Simulation summary

[DFT-PBEsol] Si(100)-(2×1):H,NH2 (one of each per dimer, NH2 at the same end of every dimer in a row), band of the N-H stretch of weakly hydrogen-bonded NH bonded to Mo and Si (one mode per cell) at the reacting site after the step N-H* + MoO2Cl2 → N-MoO2Cl* + HCl, supercell cross-section 1.2 nm² (remark: the product may have lower forms): mean length of the stretching bonds = 1.062 Å